- the gas-phase dissociation CF3CH=CF2⁻ → CF2=CH⁻ + CF3, parent molecule: 1,1,3,3,3-pentafluoropropene: ωB97M-V//ωB97X-D3(BJ) (remark: not checked against measurements) 0 K dissociation energy 2.92 eV
- the gas-phase dissociation AsBr2⁺ → AsBr⁺ + Br: ωB97M-V//ωB97X-D3(BJ) (remark: not checked against measurements) 0 K dissociation energy 2.80 eV
- gas-phase dissociation Ir(CO)(PMe3)⁺ → Ir(CO) + PMe3⁺: ωB97M-V//ωB97X-D3(BJ) (remark: not checked against measurements; includes a large, rough spin-orbit shift) 0 K dissociation energy 3.29 eV
- O⁺ elimination from CrOCl⁺ in vacuum to yield CrCl: ωB97M-V//ωB97X-D3(BJ) (remark: not checked against measurements; a ground state's spin is unsure) 0 K dissociation energy 9.14 eV
- the gas-phase dissociation Rh(OMe)2⁻ (rearranged) → Rh(OMe)⁻ + OCH3: ωB97M-V//ωB97X-D3(BJ) (remark: not checked against measurements; a ground state's spin is unsure; spin-contaminated) 0 K dissociation energy 3.73 eV
- reaction Co(OH)2⁺(g) → Co(OH)⁺(g) + OH(g): ωB97M-V//ωB97X-D3(BJ) (remark: not checked against measurements) 0 K dissociation energy 2.80 eV
- TeI⁺ formation from gaseous TeI2⁺ by neutral loss of I: ωB97M-V//ωB97X-D3(BJ) (remark: not checked against measurements) 0 K dissociation energy 1.61 eV
- the gas-phase dissociation MoF5(NH2)⁺ → MoF4(NH2) + F⁺: ωB97M-V//ωB97X-D3(BJ) (remark: not checked against measurements) 0 K dissociation energy 10.16 eV
- the gas-phase dissociation V(OH)3⁺ → V(OH)2 + OH⁺: ωB97M-V//ωB97X-D3(BJ) (remark: not checked against measurements) 0 K dissociation energy 9.16 eV
- gas-phase dissociation Mo(O)EtCl⁺ → MoEtCl⁺ + O: ωB97M-V//ωB97X-D3(BJ) (remark: not checked against measurements; unsure, as CCSD(T) disagrees) 0 K dissociation energy 6.27 eV
- the gas-phase dissociation ScCl3(PH3)⁺ → ScCl2(PH3) + Cl⁺: ωB97M-V//ωB97X-D3(BJ) (remark: not checked against measurements) 0 K dissociation energy 8.11 eV
- gas-phase dissociation SiH2(OiPr)⁺ → SiH(OiPr)⁺ + H: ωB97M-V//ωB97X-D3(BJ) (remark: not checked against measurements) 0 K dissociation energy 3.70 eV